Within r2SCAN+U, Fe2 Li3 O5 (C2/m) is found to have a ρ_calc of 4.03 g/cm^3.